Compound	System	Method	Remark	Ruthenium 3d5/2 electron binding energy below the Fermi level after calibration against a single experimental peak [eV]	Binding energy offset of the ruthenium 3d5/2 photoemission peak from the substrate's own peak [eV]
bare Ru(0001) slab	surface Ru atom (bonded to 9 Ru, and to In of the adsorbate; level with the adsorbate-free surface's top heavy atom; one of 3 alike) beside reacted InMe3 (split into CH3In (on Ru) and 2 × CH3 (on Ru)), surface coverage 0.99 nm⁻²	PBEsol ΔSCF on r2SCAN+rVV10 geometries	its lab check passed, but had no case like this; other products may be lower	279.63	-0.36